Computed values

| compound | space group | system | theory | remark | formation enthalpy [eV] |
|---|---|---|---|---|---|
| intermetallic SrAg₂Al₃ | #191 | neutral point defect Xeᵢ, vs. pure elements, 36 atoms/cell | SOGGA11 | doubtful: it includes the strain energy of another functional's geometry | 7.25 |
| ScPdP | Pnma | neutral Pd-on-Sc antisite, 24-atom cell, from the pure elements | r2SCAN+rVV10 | - | 3.47 |
| MgZnGe₃O₈ | #8 | neutral point defect V_{Ge} (site 1 of 2), vs. pure elements, 26 atoms/cell | PET-OMat-S (machine-learned potential) | - | 9.47 |
| ordered PbS₀.₅Se₀.₅ | #123 | neutral point defect V_{Se}, vs. pure elements, 32 atoms/cell | LDA | - | 2.04 |
| PbSnSSe | #6 | neutral point defect Pb_{Sn} (next to 3 Se), vs. pure elements, 32 atoms/cell | r2SCAN+rVV10+SOC | doubtful: it includes the strain energy of another functional's geometry | -0.09 |
| ZrTi3Ge2 | I4mm | neutral Zr vacancy, 30-atom cell, from the pure elements | WC | doubtful: it includes the strain energy of another functional's geometry | 4.09 |
| yttrium zirconium oxide Y₂ZrO₅ | #15 | neutral point defect V_{O} (site 2 of 3), vs. pure elements, 32 atoms/cell | optPBE-vdW | doubtful: it includes the strain energy of another functional's geometry | 6.99 |
| intermetallic Pd₃NiSn₆ | #14 | neutral point defect V_{Sn} (next to 1 Ni, 4 Pd and 4 Sn), vs. pure elements, 40 atoms/cell | optB88-vdW | doubtful: it includes the strain energy of another functional's geometry | 0.67 |